## bare Mo(110), MoO2Cl2 adsorbed on a full inhibitor layer of ethanol (bound by EtOH → C2H5O* + ½ H2; 5.9 per nm²), less one molecule per cell,, 1.54 nm² cell
optB88-vdW//r2SCAN+rVV10 results
remark: not checked against measurements; the reference layer relaxed to a lower form
energy of molecular adsorption, with negative values meaning bound: -3.86 eV

## AsHBr⁺ + H dissociation pathway of isolated AsH₂Br⁺
ωB97M-V//ωB97X-D3(BJ) results
remark: not checked against measurements
E_diss at 0 K: 2.01 eV

## a-InGaZnO₄, Ga atom (bonded to 5 O; 3.97 Å from the defect) at an O vacancy (charge +2; the missing O was bonded to 2 In and 1 Ga; nearest metals Ga at 2.4 Å, In at 2.5 Å, In at 2.5 Å, Ga at 3.0 Å and Zn at 3.1 Å)
LAK on r2SCAN geometries results
remark: such values missed their lab check; a learned potential made the glass
NQCC C_Q for Ga-71: -11.5 MHz

## a regular As-As bond near the interface of Al2O3 on As-terminated GaAs(001), 1.0 Å into the GaAs from interface 1, the upper As-terminated (001) face of GaAs against Al2O3, total charge 0, reaction: As-As + H2O → As-OH + H-As
RPBE results
remark: one path at one site in one model; an end point may not be fully relaxed; not checked against measurements
formation energy of the initial state from the neutral site and gas-phase H₂O: 0.57 eV
energy of the reaction-path end point relative to the neutral site and H₂O at infinite separation: 1.73 eV

## the gas-phase dissociative electron attachment e⁻ + ZnCl2(NHMe2) → ZnCl(NHMe2) + Cl⁻
B2GP-PLYP-D3(BJ)//ωB97X-D3(BJ) results
remark: not checked against measurements
0 K thermochemical threshold energy: 1.12 eV

## alpha-quartz SiO₂, Au dopant on a Si site, 0 charge state, S = 1/2, symmetry close to C1
HSE results
integrated spin density summed over all Au sites: 0.28 electrons
integrated spin density summed over all O sites: 0.73 electrons
integrated spin density summed over all Si sites: -0.01 electrons

## reaction cyclo[C(CH3)CH2CH2CHCH]* → MeCpH* + H* on Rh(211), MeCpH: 1-methylcyclopentadiene
optB88-vdW//rev-vdW-DF2 results
remark: not checked against measurements
reaction energy with each species adsorbed separately: -0.42 eV

## aqueous [Mn(OH)2(H2O)3], distorted trigonal bipyramidal, sextet
B3LYP-D4/C-PCM with no outer waters results
length of the O–H bond to the most positive H atom: 0.971 Å
E_ZPE: 246.3 kJ mol⁻¹
number of atoms directly bonded to the manganese atom: 5

## bare Si(100) in the p(2×2) buckled-dimer reconstruction, Al atom (in CH3Al; bonded to C, and to 3 Si of the surface) of reacted AlHMe2 (split into CH4Al (on Si) and CH3 (on Si)), adsorbate coverage of 0.85 per nm²
PBEsol ΔSCF on r2SCAN+rVV10 geometries results
remark: not checked against measurements; other products may be lower
core-level Al 2p3/2 binding-energy shift (relative to Al bonded to H and 2 C in gaseous AlHMe2): -1.38 eV

## amorphous In-Ga-Zn oxide (In:Ga:Zn = 2:1:1), In atom (bonded to 6 O; 3.85 Å from the defect) at interstitial H (charge -1; as H on metal; nearest metals Zn at 1.6 Å, In at 2.0 Å, In at 2.4 Å, Zn at 2.8 Å and Ga at 3.7 Å)
LAK on r2SCAN geometries results
remark: such values missed their lab check, which had only other elements; a learned potential made the glass; usually not the lowest form at this charge; includes a lasting rearrangement of the glass
¹¹⁵In nuclear quadrupole coupling constant (C_Q): -158 MHz

## Ta₂C [No. 164], Al diffusing by the vacancy mechanism, replacing tantalum, with a tantalum-site vacancy as its partner
r²SCAN results
remark: not checked against measurements
solute–vacancy binding energy (positive = attractive): 0.51 eV

## corundum (Al₂O₃), Li dopant on an Al site, q = -2, defect density 1×10²⁰ cm⁻³, without phonon-carrier scattering
r2SCAN + T-matrix and Boltzmann transport results
remark: this method missed its lab check on dopants that give free carriers; the defect's scattering is probably a little low
average phonon-defect scattering rate at 2 THz due to force-constant changes only: 0.27 ns⁻¹
average phonon-defect scattering rate at 3 THz due to force-constant changes only: 1.4 ns⁻¹
average phonon-defect scattering rate at 4 THz due to force-constant changes only: 6.0 ns⁻¹
average phonon-defect scattering rate at 6 THz due to force-constant changes only: 100 ns⁻¹
average phonon-defect scattering rate at 8 THz due to force-constant changes only: 110 ns⁻¹
average phonon-defect scattering rate at 12 THz due to force-constant changes only: 150 ns⁻¹

## gas-phase dissociative electron attachment e⁻ + ZnEtF → ZnEt⁻ + F
r2SCAN-D4//ωB97X-D3(BJ) results
remark: not checked against measurements
0 K thermochemical threshold energy: 4.76 eV

## beta-Si₃N₄, C interstitial, charge +1, spin 1/2, about C1 symmetry, nucleus: N with 3 Si at 1.71 to 1.73 Å, 2.77 Å from the atom with the most spin
r2SCAN on HSE06 geometries results
¹⁴N nuclear quadrupole coupling constant: -2.01 MHz
Voronoi spin population of the atom: 0.023 electrons

## cyclo[CH(SiCl₃)CHCHCHCH](ads) → Cp(ads) + SiCl₃(ads) on the mixed Ru/Si-terminated (110) surface of CsCl-structured RuSi
r2SCAN+rVV10//rev-vdW-DF2 results
remark: not checked against measurements
reaction energy with each species adsorbed separately: -0.79 eV

## splitting by H₃PO₄, with water as the solvent, of the Si–O bond in the Si(SiH₃)₃-OH cluster used to model silicon, with 3 extra water molecules treated explicitly, 1 mol L⁻¹ etchant, direct pathway involving no adduct
ωB97M-V/C-PCM//B3LYP-D4 results
remark: this method missed its lab check; the change with temperature is unreliable
per-bond log10 TST rate (rate in s⁻¹) for 1 M etchant at T = 80 °C: 2.0
per-bond log10 TST rate (rate in s⁻¹) for 1 M etchant at T = 160 °C: 2.2

## aqueous equilibrium [LaF5(H2O)]²⁻ + F⁻ ⇌ [LaF6(H2O)]³⁻
r2SCAN-D4/SMD//B3LYP-D4 with 12 explicit outer waters results
remark: the same calculation in ωB97M-V/SMD missed its lab check; the method's mean absolute error on like measurements is 1.9 log units
log stability constant (log₁₀ K) at 25 °C: -2.4

## fluorinated β-Ga₂O₃(010) with 11.6 F/nm², reaction Ga* + 3 F* + 2 HI(g) → Ga vacancy + GaFI2(g) + 2 HF(g) at a top Ga atom (originally bonded to 3 F and 2 O), surface unit cell of 1.37 nm²
rev-vdW-DF2//r2SCAN+rVV10 results
remark: r2SCAN+rVV10 missed its lab check on which materials etch; the surface is metastable, as it has a lower form
overall reaction energy per removed atom: 2.79 eV

## the intermediate in the aqueous cleavage of the Si-Br bond of SiH(SiH3)2-Br (a cluster model of silicon after a halogen's etch) by water (helped by HF), 3 further explicit waters, etchant at 1 mol/L, associative path; at this point: adduct
ωB97M-V/SMD//B3LYP-D4 results
WBI(Si–Br_leaving): 0.34
IAO atomic charge at the Si centre: 0.51 e
IAO charge q(Br) of the leaving atom: -0.67 e
Wiberg bond index of the newly formed Si–O bond: 0.44

## aqueous [Ge(OH)5]⁻, trigonal bipyramidal, singlet
B3LYP-D4/C-PCM with no outer waters results
shortest Ge–OH bond length: 1.829 Å
longest Ge–OH bond length: 1.911 Å

## amorphous multicomponent oxide with In, Ga and Zn cations in a mole ratio of 3:1:1, O atom (bonded to 1 In, 1 Ga and 2 Zn; 2.85 Å from the defect) at interstitial H (charge +1; as a hydroxyl; nearest metals Ga at 2.4 Å, Zn at 2.7 Å, Zn at 2.8 Å, Zn at 2.9 Å and Ga at 3.0 Å)
LAK on r2SCAN geometries results
remark: such values missed their lab check; a learned potential made the glass
¹⁷O quadrupole coupling C_Q (eQV_zz/h): 2.59 MHz

## clean Ru(0001), surface Ru atom (bonded to 9 Ru, and to N of the adsorbate; 0.1 Å above the adsorbate-free surface's top heavy atom) beside reacted SiMe3(NHSiMe3) (split into C5H16NSi2 (on Ru) and CH3 (on Ru)), adsorbate coverage of 0.99 per nm²
RPBE ΔSCF on r2SCAN+rVV10 geometries results
remark: its lab check passed, but had no case like this; other products may be lower
Ru 3d5/2 binding energy (referenced to the Fermi level, calibrated to one measured line): 279.84 eV
XPS chemical shift of Ru 3d5/2 from the substrate component: -0.16 eV

## distorted, bare (100) slab of cubic TaN, surface Ta atom (bonded to 5 N, and to F of the adsorbate; 0.5 Å below the adsorbate-free surface's top heavy atom; one of 2 alike) beside reacted XeF2 (split into Xe (on Ta) and 2 × F (on Ta)), adsorbate coverage of 0.65 per nm²
RPBE ΔSCF on r2SCAN+rVV10 geometries results
remark: its lab check passed, but had no case like this; the thin slab distorts; the surface is metastable, as it has a lower form; the slab is probably too thin, so it may be 0.4 eV off; other products may be lower
XPS chemical shift of Ta 4f7/2 from the substrate component: 0.23 eV

## gas-phase reaction Cu(hfac)(NH3) → Cu(hfac) + NH3, hfac: hexafluoroacetylacetonato
r2SCAN-D4//PBE0-D3(BJ) results
remark: this method missed its lab check
bond dissociation energy at 298 K (as an enthalpy): 149.4 kJ mol⁻¹